{"formula": "a-HfO2 slab with 6.7 surface OH per nm²", "case": "reaction [C4H4N]* + HfCp(NMe2)3 → NMe2* + [C4H4N]Hf(C5H5)(NMe2)2 (HfCp(NMe2)3 = (cyclopentadienyl)tris(dimethylamido)hafnium) at a full inhibitor layer of pyrrole (bound by pyrrole + OH* → C4H4N* + H2O; 3.3 per nm²), 1.19 nm² of surface per supercell", "xc": "r2SCAN+rVV10", "remark": "not checked against measurements; an unconfirmed saddle; one patch of a glass that a learned potential made", "saddle-point energy relative to the isolated reactants [eV]": 0.29, "transition-state energy relative to the adsorbed state [eV]": 1.31}
{"formula": "Cu (111), bare", "case": "reaction Ru(tmm)(CO)3 → Ru(tmm)(CO)2* + CO* (Ru(tmm)(CO)3 = tricarbonyl(trimethylenemethane)ruthenium) at a full inhibitor layer of pivalic acid (bound by tBuCOOH → C5H9O2* + ½ H2; 3.4 per nm²), less one molecule per cell,, 1.48 nm² of surface per supercell", "xc": "rev-vdW-DF2//r2SCAN+rVV10", "remark": "not checked against measurements; an unconfirmed saddle; the inhibitors move aside, over an unknown barrier", "saddle-point energy relative to the isolated reactants [eV]": 0.10, "transition-state energy relative to the adsorbed state [eV]": 0.43, "ΔE‡ shift of the TS level by the inhibitor (inhibited − uninhibited, best site on each) [eV]": 0.17}